Calculated properties

Task: estimate the transition-state theory on RPBE//r2SCAN+rVV10 result for the etch step *RuCl2 + *Cl → RuCl3(g) (the Ru is an adatom, and takes Cl from the terrace) on RuAl(110) with 4.0 chlorine atoms per square nanometre on the terrace (1.00 nm² cell) (remark: not checked against measurements; its electronic state is in doubt; r2SCAN+rVV10's magnetism here may be an artefact; the products lie above the transition state).
Answer: log10 of the first-order rate constant k (s⁻¹) for crossing the barrier at 25 °C -1.4, log10 of the first-order rate constant k (s⁻¹) for crossing the barrier at 250 °C 4.7 and log10 of the first-order rate constant k (s⁻¹) for crossing the barrier at 600 °C 7.9

Task: estimate the RPBE//r2SCAN+rVV10 result for the ligand transfer F* + Al(CH3)3 → CH3* + AlF(CH3)2, which hands CH3 to a top Sc atom (originally bonded to 5 F; already with 1 CH3 in place of as many F) on ScF3(100) at its fivefold site (1.62 nm² cell) (remark: r2SCAN+rVV10 missed its lab check on barriers; a higher saddle may lie on the way; a lower path may exist; the barrier may be largely the molecule's release from another site; the saddle may be that of another motion).
Answer: intrinsic barrier from the adsorbed state 1.18 eV, ETS − E_separated reactants 0.79 eV, reverse activation energy from the adsorbed products 0.30 eV and highest overall barrier between any state and a later state, with the desorption step counted 1.88 eV

Q: What does r2SCAN give for V_O near the orthorhombic Hf₀.₅Zr₀.₅O₂(100)/amorphous Al₂O₃ interface (0.1 Å into the amorphous Al2O3 from interface 2, at a site bonded to 2 Al + 1 Hf + 1 Zr) (remark: one site in one model; a lower structure may be missing; the same calculation in HSE06 missed its lab check)?
A: The (+2/0) charge transition level above the VBM of orthorhombic Hf₀.₅Zr₀.₅O₂ is 3.48 eV.

Task: estimate the HSE06-D3(BJ)//r2SCAN+rVV10 result for the etch step (*NH)2(*O)SiF + HF(g) + NH3(g) → (*NH)(*O)SiF2 + *NH2 + NH3(g) (HF breaking the Si-N back bond, with NH3 as the proton's relay) on amorphous Si2N2O with 1.7 NH2, 3.4 OH and 3.4 NH per nm² (at the Si that starts bonded to F at 1.59, O at 1.64, N at 1.69 and N at 1.71 Å, whose 1.71 Å bond breaks, 1.18 nm² cell) (remark: not checked against measurements; a proton is already shared or passed in the adsorbed state; one patch of a glass that a learned potential made; one site of one small amorphous model; the surface is metastable, as it has a lower form).
Answer: pre-reaction coadsorption energy of the two molecules (negative values indicate binding) -1.54 eV